Computed values

BaZn₂Ge₂O₇ (space group Cmcm) / hybrid DFT (HSE06) / computed E_gap 4.6 eV
CoAlF6 (space group R-3), Sn substituting for Al, 1 in 4 / DFT-PBEsol / electronic DOS in a window of about ±0.4 eV centered on the Fermi energy 0.456 states/eV per atom / spin polarization near the Fermi level -99.88 % / total spin moment per cell 15 Bohr magnetons / maximum atom-resolved spin moment 3.070 Bohr magnetons